Calculated properties

compound & space group & system & method & result \\
\hline
monoclinic CsSnCl3 & P21/c & (001) surface, 23.0 Å film & DFT (PBEsol) & surface formation energy 0.07 J/m² \\
tetragonal Fe$_{8}$N (101) & I4/mmm, tetragonal & film 4.1 angstroms in thickness & DFT (PBEsol) & surface formation energy 2.73 J/m² \\
tetragonal Rh$_{8}$Ir (001) & I4/mmm, tetragonal & film 7.6 angstroms in thickness & HSE06 hybrid DFT & N(E) within ~0.2 eV of E$_{F}$ 1.404 states/eV per atom \\
orthorhombic Ni$_{5}$Co (100) & Cmmm, orthorhombic & film 10.4 angstroms in thickness & r2SCAN meta-GGA & net spin moment 0.92 μB per atom \\
A15 SnV$_{3}$ & Pm-3n, cubic & chromium-on-tin substitution, substituted fraction x = 1/8 & r2SCAN meta-GGA & substitution energy E$_{sub}$ 0.68 eV \\
monoclinic V$_{2}$Hf$_{2}$C$_{3}$ & C2/m, monoclinic & - & DFT (PBEsol) & volume per atom 11.8 Å^3/atom \\
InYZn & P-62m & - & r2SCAN meta-GGA & volume per atom 22.2 Å^3/atom \\
rhombohedral Al$_{3}$Ga$_{2}$N$_{3}$P$_{2}$ & R3m, rhombohedral & - & optB88-vdW & N(E) within ~0.4 eV of E$_{F}$ 0.075 states/eV per atom \\